First-principles data

CuFeO8Rh4 in F-43m, No. 216; r²SCAN+U; D_calc 7.08 g cm⁻³
RuSb4Y3 in P4/nmm, No. 129, non-spin-polarized; r²SCAN+rVV10; calculated band gap 0.0 eV
Hg2Li4O3 in C2/m, No. 12; r2SCAN meta-GGA; net spin moment 0.0 μB/atom
Fe2S7Zr in Pmn21, No. 31; r²SCAN+rVV10; ΔE_f -0.7 eV per atom
CaIrO3 in Pnma, No. 62, (101) slab; r2SCAN meta-GGA; surface energy per unit area 1.5 J/m²
AlRhZrO5 in Pbam; r2SCAN meta-GGA; D_calc 6.05 g cm⁻³; energy relative to competing phases 188 meV/atom; atomization energy per atom 6.16 eV per atom
B10BeMn8O24SiTe2 in P-4, No. 81, transition: Néel; r²SCAN+U fit to orders, Monte Carlo; Néel temperature from energy mapping 18 K
Rb2K2TiSiF12 in P-3m1; HSE06 hybrid DFT; calculated band gap 6.9 eV